formula	symmetry	system	functional	result
trigonal In2Al4P3As3	#156	+1% (0001) biaxial strain	DFT-PBEsol	elastic strain energy 2.181 meV per atom; average of the two in-plane principal stresses (tension taken as positive) 1.483 GPa
cubic boron nitride (BN)	#216	[001] axis strained by +3.6%, remaining dimensions unchanged	PBEsol+D3	elastic strain energy 18.93 meV per atom; σ (uniaxial, tension positive) 28.40 GPa
monoclinic ordered ZnTe0.5Se0.5	#8	+0.8% (001) biaxial strain	MACE-MPA-0 (machine-learned potential)	elastic strain energy 0.349 meV per atom; average of the two in-plane principal stresses (tension taken as positive) 0.222 GPa
wurtzite MgTe	P63mc	-2% uniaxial strain along [11-20]	DFT-r2SCAN	elastic strain energy 1.634 meV per atom; σ (uniaxial, tension positive) -0.780 GPa
hexagonal mercuric oxide	-	+1.6% [0001] uniaxial strain	HSE06+D3	elastic strain energy 0.623 meV per atom; σ (uniaxial, tension positive) 0.855 GPa
hexagonal TiAg3	#194	-2% (0001) biaxial strain	MACE-MPA-0 (machine-learned potential)	elastic strain energy 7.859 meV per atom; average of the two in-plane principal stresses (tension taken as positive) -3.841 GPa
cubic ordered BaHf0.5Zr0.5O3	#225	(001) in-plane biaxial strain of -3%, no out-of-plane cell relaxation	BEEF-vdW	elastic strain energy 36.25 meV per atom; average of the two in-plane principal stresses (tension taken as positive) -13.62 GPa
orthorhombic ScCoIr2B2	#66	+2% (010) biaxial strain	PET-OMat-S (machine-learned potential)	elastic strain energy 11.91 meV per atom; average of the two in-plane principal stresses (tension taken as positive) 7.598 GPa
Sc2Ni2Ge	Immm	+3% biaxial strain in the (010) plane	PET-OMAD-S (machine-learned potential)	elastic strain energy 16.59 meV per atom; average of the two in-plane principal stresses (tension taken as positive) 5.667 GPa
monoclinic Cs4AuCuAs2	#12	+0.75% [100] uniaxial strain	PET-MAD-S 1.6 (machine-learned potential)	elastic strain energy 0.137 meV per atom; σ (uniaxial, tension positive) 0.161 GPa
Rh2In2Sn	P-3m1	-3% biaxial strain in the (0001) plane	SevenNet-l3i5 (machine-learned potential)	elastic strain energy 14.91 meV per atom; average of the two in-plane principal stresses (tension taken as positive) -3.890 GPa
hexagonal cadmium sulfide	-	+1% [11-20] uniaxial strain	DFT-PBEsol	elastic strain energy 0.311 meV per atom; σ (uniaxial, tension positive) 0.490 GPa